## Ti8C3N2(221) [C2/m]
r²SCAN results
surface energy γ: 2.01 J/m^2

## Ti8CN7 [Fm-3m], Va_N×
r²SCAN results
net moment change per monovacancy (ΔM_vac): 0.00 Bohr magnetons

## Ba15PbZr4Ti12O48 [R3m]
HSE06 results
cell volume per atom: 13.4 Å³/atom

## MgSc2O4(100) [Fd-3m]
the study of adsorption in HSE06 (starting from r²SCAN's structures) results
HSE06-calculated fluorine adsorption energy ΔE_F: 1.09 eV

## Ba2Sr(PO4)2 [R-3m]
HSE06 results
calculated electronic band gap: 7.17 eV

## Ca47NiSn16O16 [Fmm2]
r²SCAN results
elastic shear modulus: 46 GPa
modulus of elasticity in tension: 110 GPa

## Zn3BeSe4 [I-42m]
r²SCAN results
net magnetization: 0.00 μB per atom

## Zr5BN4 [I4/m]
r²SCAN results
elastic shear modulus: 164 GPa
modulus of elasticity in tension: 401 GPa